We ran HSE on Ni2 Pt1 Rh5 [Cm, #8] and found that its computed energy band gap is 0.00 eV.
We ran GGA-PBEsol on the (110) surface of La4 Se5 Sr1 [I4/mmm, #139] (9.1 Å thin film) and found that its computed energy band gap is 0.00 eV.
When Br3 Cl1 I4 Zr2 [P1, #1] is calculated with HSE06+D3, the computed energy band gap is 3.20 eV.
When Hg3 Mg1 Se1 Te3 [P1, #1] is calculated with GGA-PBEsol (remark: doubtful: it relaxed to a cell whose proportions differ from the given one's by over 8%), the computed energy band gap is 0.00 eV.
When the (001) surface of MgLa2 [Cmcm] (8.6 Å film) is calculated with vdW-DF, the computed energy band gap is 0.00 eV.
When a (110) surface slab of Ag1 Mg3 Sr4 (slab thickness of about 11 Å, indexed in the ordered cell, Sr atoms nearest the surface replaced with Eu) is calculated with HSE, the computed energy band gap is 0.00 eV.
When the (11-20) surface of Al1 Ge1 P1 [P3m1, #156] (3.9 Å thin film) is calculated with r²SCAN, the computed energy band gap is 1.30 eV.
We ran HSE03 on a (101) surface slab of Au2 Ni1 Zn3 (slab thickness of about 9 Å, indexed in the ordered cell, Au atoms nearest the surface replaced with Pt) and found that its computed energy band gap is 0.00 eV.
When Mg1 Ti1 Zr2 [P4/mmm, #123] is calculated with r²SCAN, the computed energy band gap is 0.00 eV.
We ran HSE on cesium hexafluoroplatinate(IV) [P-3m1, #164] and found that its computed energy band gap is 4.98 eV.
When Nb4 Rh1 [R-3m, #166] is calculated with HSE, the computed energy band gap is 0.00 eV.
We ran ωB97X on Ba4 Hf1 O8 Zr1 [Cmmm, #65] (remark: doubtful: the k-points may have missed a band edge, or a crossing of bands) and found that its computed energy band gap is 9.88 eV.
When Mo1 N6 Sc5 [C2/m, #12] is calculated with PBEsol+DMFT, the computed energy band gap is 0.00 eV.
When the (010) surface of As1 Cd1 Ge1 P1 [Cc, #9] (8.2 Å thin film) is calculated with DFT-LDA, the computed energy band gap is 0.72 eV.
We ran HISS on the (311) surface of In1 Pd3 [Pm-3m, #221] (6.0 Å thin film) and found that its computed energy band gap is 0.00 eV.
When the (010) surface of La2AlSi [Pmc21] (6.1 Å film) is calculated with rev-vdW-DF2, the computed energy band gap is 0.00 eV.
We ran HISS on the (010) surface of Cl1 O3 Se1 Tm1 [Pnma, #62] (6.9 Å thin film) and found that its computed energy band gap is 5.35 eV.
We ran GGA-PBEsol on a (100) surface slab of Al5 Ni2 Ti1 (slab thickness of about 8 Å, indexed in the ordered cell, Al atoms nearest the surface replaced with Ru) and found that its computed energy band gap is 0.00 eV.
When the (100) surface of LiAgSO4 [I-4] (10.1 Å film) is calculated with MS0, the computed energy band gap is 3.22 eV.
We ran HSE on the (110) surface of Mn1 Rh2 Zr1 [Fm-3m, #225] (6.6 Å thin film) and found that its computed energy band gap is 0.00 eV.
When the (100) surface of Cs1 Li1 Pb1 Se2 [C2/m, #12] (7.6 Å thin film) is calculated with HSE, the computed energy band gap is 2.37 eV.
We ran HSE on Zr6RuInSi [P-6] and found that its computed energy band gap is 0.00 eV.
When Cr1 V3 W1 [C2/m, #12] is calculated with HSE, the computed energy band gap is 0.00 eV.
When Cu1 S8 Sc5 [F-43m, #216] is calculated with DFT-LDA, the computed energy band gap is 1.06 eV.